LiLuS2 (I41/amd) by hybrid DFT (HSE06) -> theoretical smallest direct gap 2.962 eV